Computed values

Compound	Theory	Remark	Reaction energy (each species adsorbed separately) [eV]
COH(ads) → CO(ads) + H(ads) on the Ru(0001) surface	r2SCAN+rVV10//rev-vdW-DF2	not checked against measurements	-0.82